{"formula": "SnCo2Pt5", "sg": "I4/mmm", "xc": "DFT (PBEsol)", "shear sound speed (polycrystalline) [km s⁻¹]": 2.083, "Debye temperature (elastic) [K]": 286.0}
{"formula": "Ga2Cu2S3Te", "sg": "C2", "xc": "DFT (PBEsol)", "shear sound speed (polycrystalline) [km s⁻¹]": 2.582, "Debye temperature (elastic) [K]": 315.6}
{"formula": "TiSiO4", "sg": "Cmmm", "xc": "AM05", "shear sound speed (polycrystalline) [km s⁻¹]": 5.851, "Debye temperature (elastic) [K]": 925.6}
{"formula": "CsH3Cd2S2O10", "sg": "C2/m", "xc": "DFT (PBEsol)", "shear sound speed (polycrystalline) [km s⁻¹]": 2.144, "Debye temperature (elastic) [K]": 304.3}